- fcc Ir (space group Fm-3m), -0.8% uniaxial strain along [110]: GFN1-xTB (tight binding) elastic strain energy 0.783 meV atom⁻¹, longitudinal stress in uniaxial tension (+) or compression (−) -2.485 GPa
- Ba2SrSeO6 (space group Fm-3m): PET-OMAD-S (machine-learned potential) atomic volume 14.5 Å³ per atom
- ScY2N3 (space group Immm): LAK atomic volume 14.0 Å³ per atom
- CaRh2Ge2 (space group I4/mmm): r2SCAN-L electronic density of states near the Fermi level (within about 0.2 eV) 0.320 states/eV per atom
- LaY3Pd4O10 (space group Pm), +2.4% biaxial strain in the (001) plane, other dimensions held: PBEsol (remark: doubtful) mean electronic dielectric constant ε_∞ 7.575, polarization-averaged long-wavelength refractive index 2.752
- HfCrSi2C4 (space group P3m1): PBEsol formation enthalpy 0.11 eV/atom
- Cs2Li4BrCl5 (space group I-42m): PBEsol atomic volume 25.3 Å³ per atom
- BaGa2O4 (space group I4_1/a): r2SCAN+D3(BJ)-ATM CBM effective mass 0.33 mₑ